| Formula | System | Functional | Remark | Result |
|---|---|---|---|---|
| In-Ga-Zn oxide (amorphous, 3:1:1 metal atomic ratio) | O atom (neighbours Ga at 1.88 Å (which has 3 O), In at 2.07 Å (5 O), In at 2.10 Å (6 O); 2.94 Å from the defect) at an O vacancy (charge 0; the missing O was bonded to 2 In, 1 Ga and 1 Zn; nearest metals Ga at 1.4 Å, In at 2.0 Å, In at 2.2 Å, Zn at 2.6 Å and Ga at 3.2 Å), broadening = 1 eV, energy calibrated to expt. ZnO peak | LAK with a full core hole on r2SCAN geometries | such values missed their lab check; a learned potential made the glass; it may ionize in a larger cell | oxygen K-edge photoabsorption onset (defined by σ reaching 0.25 Mb) 531.38 eV; absorption-weighted mean photon energy ⟨E⟩ at the O K edge from 528 to 548 eV 538.68 eV; O K-edge NEXAFS peak position (1st of 2) 532.9 eV; hν at the 2nd of 2 O K-edge absorption maxima 538.3 eV |
| amorphous In-Ga oxide (In:Ga = 2:1) | O atom (neighbours Ga at 1.92 Å (which has 5 O), In at 2.06 Å (6 O), In at 2.13 Å (6 O)), defect-free, quenched sample 3, 1 eV broadening, energy scale calibrated to ZnO's measured peak | r2SCAN with half a core hole | such values missed their lab check; a learned potential made the glass | oxygen K-edge photoabsorption onset (defined by σ reaching 0.25 Mb) 531.21 eV; absorption-weighted mean photon energy ⟨E⟩ at the O K edge from 528 to 548 eV 539.22 eV; O K-edge NEXAFS peak position (1st of 2) 534.7 eV; hν at the 2nd of 2 O K-edge absorption maxima 540.8 eV |
| In-Ga-Zn oxide (amorphous, 3:2:1 metal atomic ratio) | O atom (neighbours In at 2.06 Å (which has 5 O), In at 2.07 Å (5 O), In at 2.15 Å (6 O)), melt-quench model no. 8, without defects, 1 eV smearing, energy calibration from the experimental ZnO peak position | r2SCAN with a full core hole | such values missed their lab check; a learned potential made the glass | oxygen K-edge photoabsorption onset (defined by σ reaching 0.25 Mb) 531.17 eV; absorption-weighted mean photon energy ⟨E⟩ at the O K edge from 528 to 548 eV 538.22 eV; O K-edge NEXAFS peak position (1st of 4) 532.5 eV; hν at the 2nd of 4 O K-edge absorption maxima 535.4 eV; position of the 3rd of 4 oxygen K-edge X-ray absorption peaks 539.5 eV; O K-edge XAS peak position (4th of 4 peaks) 546.9 eV |
| non-crystalline In-Ga oxide of metal composition In:Ga = 1:2 | O atom (of a hydroxyl; neighbours Ga at 1.85 Å (which has 4 O), In at 2.20 Å (6 O); H at 1.003 Å; 1.0 Å from the defect) at interstitial H (charge +1; as a hydroxyl; nearest metals Ga at 2.4 Å, Ga at 2.5 Å, In at 2.6 Å, Ga at 2.9 Å and In at 3.3 Å), broadening = 1 eV, energy calibrated to expt. ZnO peak | r2SCAN with half a core hole | such values missed their lab check; a learned potential made the glass; includes a lasting rearrangement of the glass | oxygen K-edge photoabsorption onset (defined by σ reaching 0.25 Mb) 533.50 eV; absorption-weighted mean photon energy ⟨E⟩ at the O K edge from 528 to 548 eV 540.32 eV; O K-edge NEXAFS peak position (1st of 4) 535.0 eV; hν at the 2nd of 4 O K-edge absorption maxima 538.5 eV; position of the 3rd of 4 oxygen K-edge X-ray absorption peaks 540.6 eV; O K-edge XAS peak position (4th of 4 peaks) 543.0 eV |
| In-Ga-Zn oxide (amorphous, 1:4:1 metal atomic ratio) | O atom (neighbours Ga at 1.86 Å (which has 4 O), Ga at 1.90 Å (4 O), Ga at 2.03 Å (5 O); 2.52 Å from the defect) at an O vacancy (charge +2; the missing O was bonded to 1 In and 2 Ga; nearest metals Ga at 2.6 Å, In at 2.6 Å, Ga at 2.8 Å, Ga at 3.0 Å and Ga at 3.2 Å), broadening = 1 eV, energy calibrated to expt. ZnO peak | r2SCAN with a full core hole | such values missed their lab check; a learned potential made the glass | oxygen K-edge photoabsorption onset (defined by σ reaching 0.25 Mb) 532.71 eV; absorption-weighted mean photon energy ⟨E⟩ at the O K edge from 528 to 548 eV 538.56 eV; O K-edge NEXAFS peak position (1st of 2) 535.0 eV; hν at the 2nd of 2 O K-edge absorption maxima 537.9 eV |
| In-Ga-Zn oxide (amorphous, 3:1:2 metal atomic ratio) | O atom (of a hydroxyl; neighbours Zn at 2.01 Å (which has 4 O), Ga at 2.04 Å (5 O), Zn at 2.23 Å (5 O); H at 0.987 Å; 0.99 Å from the defect) at interstitial H (charge +1; as a hydroxyl; nearest metals In at 2.5 Å, Zn at 2.5 Å, Zn at 2.5 Å, Ga at 2.7 Å and Ga at 3.0 Å), broadening = 1 eV, energy calibrated to expt. ZnO peak | r2SCAN with half a core hole | such values missed their lab check; a learned potential made the glass | oxygen K-edge photoabsorption onset (defined by σ reaching 0.25 Mb) 533.87 eV; absorption-weighted mean photon energy ⟨E⟩ at the O K edge from 528 to 548 eV 540.15 eV; O K-edge NEXAFS peak position (1st of 3) 536.5 eV; hν at the 2nd of 3 O K-edge absorption maxima 538.3 eV; position of the 3rd of 3 oxygen K-edge X-ray absorption peaks 542.0 eV |
| amorphous InGaZnO₄ cooled from the melt at 270 K/ps | O atom (neighbours Zn at 1.98 Å (which has 6 O), Zn at 2.00 Å (4 O), In at 2.17 Å (5 O), In at 2.18 Å (6 O)), melt-quench model no. 7, without defects, 1 eV smearing, energy calibration from the experimental ZnO peak position | LAK with a full core hole on r2SCAN geometries | such values missed their lab check; a learned potential made the glass | oxygen K-edge photoabsorption onset (defined by σ reaching 0.25 Mb) 532.03 eV; absorption-weighted mean photon energy ⟨E⟩ at the O K edge from 528 to 548 eV 538.40 eV; O K-edge NEXAFS peak position (1st of 2) 535.1 eV; hν at the 2nd of 2 O K-edge absorption maxima 545.8 eV |
| non-crystalline In-Zn oxide of metal composition In:Zn = 2:1 | O atom (neighbours In at 2.08 Å (which has 5 O), In at 2.23 Å (6 O), In at 2.24 Å (5 O), In at 2.28 Å (6 O)), melt-quench model no. 3, without defects, 1 eV smearing, energy calibration from the experimental ZnO peak position | r2SCAN with a full core hole | such values missed their lab check; a learned potential made the glass | oxygen K-edge photoabsorption onset (defined by σ reaching 0.25 Mb) 531.34 eV; absorption-weighted mean photon energy ⟨E⟩ at the O K edge from 528 to 548 eV 538.46 eV; O K-edge NEXAFS peak position (1st of 3) 533.1 eV; hν at the 2nd of 3 O K-edge absorption maxima 540.6 eV; position of the 3rd of 3 oxygen K-edge X-ray absorption peaks 544.5 eV |
| non-crystalline In-Ga oxide of metal composition In:Ga = 1:5 | O atom (of those within 4 Å) whose 1s level changes most at an O vacancy (charge 0) | r2SCAN with half a core hole | such values missed their lab check; a learned potential made the glass; some sites include a lasting rearrangement of the glass | average O K-edge XAS onset for the 11 atoms with 1 In and 2 Ga nearest neighbors (σ_abs = 0.25 Mb, 1 eV broadening, calibrated against the measured peak of ZnO) 532.00 eV; O K-edge XAS centroid (528–548 eV, 1 eV broadening, calibrated to the measured ZnO peak, averaged over 32 sites) 539.08 eV; centre of gravity of the oxygen K-edge X-ray absorption from 528 to 548 eV, with 1 eV broadening and the energy scale set by the measured ZnO peak, smallest of 32 site values 538.37 eV; spectral centre of mass of the O K-edge absorption (528 to 548 eV, 1 eV smearing, calibrated using the measured peak of ZnO, maximum among 32 sites) 539.63 eV; 1σ width of the distribution of O K-edge spectral centroids over 32 absorbing sites 0.28 eV; O K-edge XAS centroid (528–548 eV, 1 eV broadening, calibrated to the measured ZnO peak, averaged over the 4 O sites bonded to 2 Ga) 539.05 eV |
| non-crystalline Ga-Zn oxide of metal composition Ga:Zn = 1:1 | O atom (of a hydroxyl; neighbours Ga at 1.89 Å (which has 4 O), Ga at 1.92 Å (4 O); H at 0.982 Å; 0.98 Å from the defect) at interstitial H (charge +1; as a hydroxyl; nearest metals Ga at 2.4 Å, Ga at 2.5 Å, Ga at 2.6 Å, Zn at 2.9 Å and Zn at 3.1 Å), broadening = 1 eV, energy calibrated to expt. ZnO peak | r2SCAN with a full core hole | such values missed their lab check; a learned potential made the glass; includes a lasting rearrangement of the glass | oxygen K-edge photoabsorption onset (defined by σ reaching 0.25 Mb) 534.50 eV; absorption-weighted mean photon energy ⟨E⟩ at the O K edge from 528 to 548 eV 539.77 eV; O K-edge NEXAFS peak position (1st of 2) 537.1 eV; hν at the 2nd of 2 O K-edge absorption maxima 538.7 eV |
| amorphous In-Zn oxide (In:Zn = 1:2) | O atom (neighbours Zn at 2.03 Å (which has 4 O), Zn at 2.06 Å (4 O), Zn at 2.11 Å (5 O), In at 2.38 Å (6 O)), defect-free, quenched sample 1, 1 eV broadening, energy scale calibrated to ZnO's measured peak | LAK with a full core hole on r2SCAN geometries | such values missed their lab check; a learned potential made the glass | oxygen K-edge photoabsorption onset (defined by σ reaching 0.25 Mb) 531.40 eV; absorption-weighted mean photon energy ⟨E⟩ at the O K edge from 528 to 548 eV 537.80 eV; O K-edge NEXAFS peak position (1st of 3) 534.0 eV; hν at the 2nd of 3 O K-edge absorption maxima 536.9 eV; position of the 3rd of 3 oxygen K-edge X-ray absorption peaks 544.7 eV |
| non-crystalline In-Zn oxide of metal composition In:Zn = 1:3 | O atom (neighbours Zn at 1.93 Å (which has 4 O), In at 2.07 Å (6 O), In at 2.12 Å (6 O)), melt-quench model no. 5, without defects, 1 eV smearing, energy calibration from the experimental ZnO peak position | r2SCAN with half a core hole | such values missed their lab check; a learned potential made the glass | oxygen K-edge photoabsorption onset (defined by σ reaching 0.25 Mb) 531.23 eV; absorption-weighted mean photon energy ⟨E⟩ at the O K edge from 528 to 548 eV 538.27 eV; O K-edge NEXAFS peak position (1st of 4) 533.6 eV; hν at the 2nd of 4 O K-edge absorption maxima 536.8 eV; position of the 3rd of 4 oxygen K-edge X-ray absorption peaks 539.2 eV; O K-edge XAS peak position (4th of 4 peaks) 544.6 eV |
| In-Ga-Zn oxide (amorphous, 10:1:1 metal atomic ratio) | O atom (neighbours In at 2.07 Å (which has 5 O), In at 2.07 Å (5 O), In at 2.15 Å (6 O)), quenched configuration 6, free of defects, after an energy-lowering rearrangement, broadening width 1 eV, measured ZnO peak used as the energy calibration standard | LAK with a full core hole on r2SCAN geometries | such values missed their lab check; a learned potential made the glass | oxygen K-edge photoabsorption onset (defined by σ reaching 0.25 Mb) 531.13 eV; absorption-weighted mean photon energy ⟨E⟩ at the O K edge from 528 to 548 eV 538.25 eV; O K-edge NEXAFS peak position (1st of 3) 532.7 eV; hν at the 2nd of 3 O K-edge absorption maxima 536.2 eV; position of the 3rd of 3 oxygen K-edge X-ray absorption peaks 539.5 eV |
| In-Ga-Zn oxide (amorphous, 5:1:6 metal atomic ratio) | O atom (neighbours Zn at 1.94 Å (which has 3 O), Zn at 1.97 Å (4 O), Zn at 1.99 Å (3 O), Zn at 2.03 Å (4 O); 2.61 Å from the defect) at an O vacancy (charge 0; the missing O was bonded to 2 In and 2 Zn; nearest metals In at 1.7 Å, Zn at 1.7 Å, In at 2.4 Å, Zn at 2.7 Å and Zn at 3.1 Å), broadening = 1 eV, energy calibrated to expt. ZnO peak | LAK with a full core hole on r2SCAN geometries | such values missed their lab check; a learned potential made the glass | oxygen K-edge photoabsorption onset (defined by σ reaching 0.25 Mb) 531.92 eV; absorption-weighted mean photon energy ⟨E⟩ at the O K edge from 528 to 548 eV 538.34 eV; O K-edge NEXAFS peak position (1st of 3) 535.0 eV; hν at the 2nd of 3 O K-edge absorption maxima 538.4 eV; position of the 3rd of 3 oxygen K-edge X-ray absorption peaks 543.8 eV |
| In-Ga-Zn oxide (amorphous, 2:1:3 metal atomic ratio) | O atom (neighbours Ga at 1.88 Å (which has 5 O), Zn at 2.02 Å (5 O), In at 2.21 Å (6 O), In at 2.38 Å (4 O); 3.44 Å from the defect) at an O vacancy (charge 0; the missing O was bonded to 1 In, 1 Ga and 2 Zn; nearest metals Zn at 1.7 Å, In at 1.7 Å, Ga at 2.0 Å, Zn at 2.4 Å and Zn at 3.5 Å), broadening = 1 eV, energy calibrated to expt. ZnO peak | LAK with a full core hole on r2SCAN geometries | such values missed their lab check; a learned potential made the glass; it may ionize in a larger cell; includes a lasting rearrangement of the glass | oxygen K-edge photoabsorption onset (defined by σ reaching 0.25 Mb) 531.84 eV; absorption-weighted mean photon energy ⟨E⟩ at the O K edge from 528 to 548 eV 538.39 eV; O K-edge NEXAFS peak position (1st of 3) 534.2 eV; hν at the 2nd of 3 O K-edge absorption maxima 537.7 eV; position of the 3rd of 3 oxygen K-edge X-ray absorption peaks 546.4 eV |
| In-Ga-Zn oxide (amorphous, 2:3:1 metal atomic ratio) | O atom (neighbours In at 2.17 Å (which has 5 O), In at 2.21 Å (6 O), In at 2.21 Å (5 O), In at 2.23 Å (6 O)), melt-quench model no. 7, without defects, 1 eV smearing, energy calibration from the experimental ZnO peak position | r2SCAN with a full core hole | such values missed their lab check; a learned potential made the glass | oxygen K-edge photoabsorption onset (defined by σ reaching 0.25 Mb) 531.45 eV; absorption-weighted mean photon energy ⟨E⟩ at the O K edge from 528 to 548 eV 538.56 eV; O K-edge NEXAFS peak position (1st of 3) 532.6 eV; hν at the 2nd of 3 O K-edge absorption maxima 535.4 eV; position of the 3rd of 3 oxygen K-edge X-ray absorption peaks 540.0 eV |
| non-crystalline Ga-Zn oxide of metal composition Ga:Zn = 1:2 | O atom (neighbours Ga at 1.83 Å (which has 4 O), Ga at 1.83 Å (4 O), Zn at 2.00 Å (5 O)), melt-quench model no. 4, without defects, 1 eV smearing, energy calibration from the experimental ZnO peak position | r2SCAN with half a core hole | such values missed their lab check; a learned potential made the glass | oxygen K-edge photoabsorption onset (defined by σ reaching 0.25 Mb) 532.87 eV; absorption-weighted mean photon energy ⟨E⟩ at the O K edge from 528 to 548 eV 539.23 eV; O K-edge NEXAFS peak position (1st of 3) 536.1 eV; hν at the 2nd of 3 O K-edge absorption maxima 539.6 eV; position of the 3rd of 3 oxygen K-edge X-ray absorption peaks 542.4 eV |
| non-crystalline Ga-Zn oxide of metal composition Ga:Zn = 5:1 | O atom (neighbours Ga at 1.86 Å (which has 4 O), Ga at 1.90 Å (5 O), Ga at 1.99 Å (5 O)), melt-quench model no. 5, without defects, 1 eV smearing, energy calibration from the experimental ZnO peak position | LAK with a full core hole on r2SCAN geometries | such values missed their lab check; a learned potential made the glass | oxygen K-edge photoabsorption onset (defined by σ reaching 0.25 Mb) 532.99 eV; absorption-weighted mean photon energy ⟨E⟩ at the O K edge from 528 to 548 eV 538.72 eV; O K-edge NEXAFS peak position (1st of 4) 534.5 eV; hν at the 2nd of 4 O K-edge absorption maxima 536.4 eV; position of the 3rd of 4 oxygen K-edge X-ray absorption peaks 540.2 eV; O K-edge XAS peak position (4th of 4 peaks) 542.9 eV |
| In-Ga-Zn oxide (amorphous, 2:2:1 metal atomic ratio) | O atom (of a hydroxyl; neighbours Ga at 1.88 Å (which has 4 O), Ga at 1.96 Å (4 O); H at 0.991 Å; 0.99 Å from the defect) at interstitial H (charge +1; as a hydroxyl; nearest metals Ga at 2.4 Å, Ga at 2.4 Å, In at 2.9 Å, In at 3.1 Å and Ga at 3.1 Å), broadening = 1 eV, energy calibrated to expt. ZnO peak | r2SCAN with half a core hole | such values missed their lab check; a learned potential made the glass | oxygen K-edge photoabsorption onset (defined by σ reaching 0.25 Mb) 534.45 eV; absorption-weighted mean photon energy ⟨E⟩ at the O K edge from 528 to 548 eV 540.59 eV; O K-edge NEXAFS peak position (1st of 2) 535.7 eV; hν at the 2nd of 2 O K-edge absorption maxima 540.2 eV |
| amorphous In-Ga oxide (In:Ga = 3:1) | O atom (neighbours Ga at 1.81 Å (which has 4 O), In at 2.09 Å (6 O), In at 2.13 Å (5 O)), defect-free, quenched sample 6, 1 eV broadening, energy scale calibrated to ZnO's measured peak | r2SCAN with a full core hole | such values missed their lab check; a learned potential made the glass | oxygen K-edge photoabsorption onset (defined by σ reaching 0.25 Mb) 532.24 eV; absorption-weighted mean photon energy ⟨E⟩ at the O K edge from 528 to 548 eV 538.82 eV; O K-edge NEXAFS peak position (1st of 5) 533.9 eV; hν at the 2nd of 5 O K-edge absorption maxima 536.1 eV; position of the 3rd of 5 oxygen K-edge X-ray absorption peaks 539.4 eV; O K-edge XAS peak position (4th of 5 peaks) 542.0 eV |
| non-crystalline In-Zn oxide of metal composition In:Zn = 1:5 | O atom (neighbours Zn at 1.87 Å (which has 4 O), Zn at 1.89 Å (4 O), Zn at 1.89 Å (4 O)), quenched configuration 1, free of defects, after an energy-lowering rearrangement, broadening width 1 eV, measured ZnO peak used as the energy calibration standard | r2SCAN with half a core hole | such values missed their lab check; a learned potential made the glass | oxygen K-edge photoabsorption onset (defined by σ reaching 0.25 Mb) 531.46 eV; absorption-weighted mean photon energy ⟨E⟩ at the O K edge from 528 to 548 eV 538.99 eV; O K-edge NEXAFS peak position (1st of 4) 535.5 eV; hν at the 2nd of 4 O K-edge absorption maxima 537.7 eV; position of the 3rd of 4 oxygen K-edge X-ray absorption peaks 542.0 eV; O K-edge XAS peak position (4th of 4 peaks) 545.2 eV |
| glassy Ga₂O₃ | mean spectrum of 8 random O atoms, melt-quench model no. 6, without defects, 1 eV smearing, energy calibration from the experimental ZnO peak position | LAK with a full core hole on r2SCAN geometries | such values missed their lab check; a learned potential made the glass | oxygen K-edge photoabsorption onset (defined by σ reaching 0.25 Mb) 532.76 eV; absorption-weighted mean photon energy ⟨E⟩ at the O K edge from 528 to 548 eV 538.79 eV; O K-edge XAS peak position (only peak) 534.7 eV |
| amorphous In-Ga-Zn oxide (In:Ga:Zn = 1:1:2) | O atom (neighbours Zn at 1.96 Å (which has 4 O), Zn at 2.04 Å (4 O), In at 2.15 Å (6 O), In at 2.15 Å (5 O)), defect-free, quenched sample 6, 1 eV broadening, energy scale calibrated to ZnO's measured peak | LAK with a full core hole on r2SCAN geometries | such values missed their lab check; a learned potential made the glass | oxygen K-edge photoabsorption onset (defined by σ reaching 0.25 Mb) 531.51 eV; absorption-weighted mean photon energy ⟨E⟩ at the O K edge from 528 to 548 eV 538.64 eV; O K-edge NEXAFS peak position (1st of 3) 532.8 eV; hν at the 2nd of 3 O K-edge absorption maxima 538.1 eV; position of the 3rd of 3 oxygen K-edge X-ray absorption peaks 545.4 eV |
| non-crystalline Ga-Zn oxide of metal composition Ga:Zn = 2:1 | O atom (neighbours Ga at 1.83 Å (which has 4 O), Ga at 1.85 Å (4 O), Zn at 1.97 Å (4 O)), melt-quench model no. 5, without defects, 1 eV smearing, energy calibration from the experimental ZnO peak position | r2SCAN with a full core hole | such values missed their lab check; a learned potential made the glass | oxygen K-edge photoabsorption onset (defined by σ reaching 0.25 Mb) 532.96 eV; absorption-weighted mean photon energy ⟨E⟩ at the O K edge from 528 to 548 eV 538.71 eV; O K-edge NEXAFS peak position (1st of 3) 534.6 eV; hν at the 2nd of 3 O K-edge absorption maxima 536.2 eV; position of the 3rd of 3 oxygen K-edge X-ray absorption peaks 545.8 eV |